First-principles data

When Li4RbCsAs2 (Pmm2, no. 25) is calculated with MACE-MPA-0 (machine-learned potential), the Voigt–Reuss–Hill shear modulus is 11.53 GPa, the E_Hill is 28.57 GPa, the VRH Poisson's ratio is 0.239, the speed of sound (longitudinal, polycrystalline) is 3.334 km s⁻¹, the polycrystalline transverse sound velocity is 1.952 km s⁻¹ and the ΘD (elastic) is 214.3 K.
We ran SevenNet-0 (machine-learned potential) on TiAl2MgO6 (P-3m1, no. 164) and found that its Voigt–Reuss–Hill shear modulus is 34.58 GPa, its E_Hill is 86.07 GPa, its elastic stiffness constant C11 is 258.4 GPa, its elastic stiffness constant C12 is 98.63 GPa, its elastic stiffness constant C13 is 10.24 GPa and its elastic stiffness constant C33 is 26.88 GPa.
We ran DFT (PBEsol) on ScBaTe2F (P4/mmm, no. 123) and found that its Voigt–Reuss–Hill shear modulus is 32.45 GPa, its E_Hill is 81.31 GPa, its elastic stiffness constant C11 is 110.0 GPa, its elastic stiffness constant C12 is 29.63 GPa, its elastic stiffness constant C13 is 20.66 GPa and its elastic stiffness constant C33 is 132.6 GPa.
When cesium tetrafluoromanganate(II) (I4/mmm, no. 139) is calculated with DFT (PBEsol), the Voigt–Reuss–Hill shear modulus is 13.69 GPa, the E_Hill is 36.58 GPa, the elastic stiffness constant C11 is 65.92 GPa, the elastic stiffness constant C12 is 25.43 GPa, the elastic stiffness constant C13 is 23.68 GPa and the elastic stiffness constant C33 is 57.54 GPa.